Calculated properties

Crystal & Space group & Case & Method & Remark & Result & observed \\
\hline
intermetallic MgTi2W & P4/mmm & - & N12 & - & compression modulus 101 GPa & - \\
Mo & Im-3m & uniaxially strained by -1.5% along [001] & PET-MAD-S 1.6 (machine-learned potential) & - & ΔE vs. the undeformed cell 2.907 meV/atom; uniaxial stress σ (positive in tension) -3.943 GPa & - \\
PdPt2Sb2 (palladium platinum antimonide) & R-3m & uniaxially strained by +1% along [1-100] & PET-OMat-S (machine-learned potential) & without LO-TO splitting & highest Γ-point phonon frequency 171 1/cm & - \\
orthorhombic NiGe & Pnma & -2% biaxial strain in the (001) plane & WC & doubtful & ΔE vs. the undeformed cell 8.016 meV/atom & - \\
ordered Pd2In0.5Ga0.5Al2 & C2/m & uniaxially strained by -2% along [001] & SOGGA & - & average volume per atom 16 Å³/atom & - \\
ordered ZnTe0.5Se0.5 & Cm & ε_biax = +2.4% in the (001) plane, all other strains zero & HSE06 & - & calculated min. direct gap 1.982 eV & unstrained ZnTe0.5Se0.5 (alloy, F-43m): band gap = 2.3 eV \\
CaNi2Si & Pmmn & on the lattice of BaNi2Si & PET-OMat-S (machine-learned potential) & - & lowest zone-center optical phonon frequency (negative if imaginary) 72.45 1/cm & - \\
intermetallic ZrScRh10 & C2/m & uniaxially strained by -1.5% along [100] & r2SCAN & - & unit cell dimension a 7.606 Å; unit-cell parameter b 7.754 Å; c-axis lattice parameter 6.222 Å; mass density 11.08 g/cm^3; average nearest-neighbor distance 2.682 Å; shortest Zr–neighbor distance in the first coordination shell 2.715 Å & - \\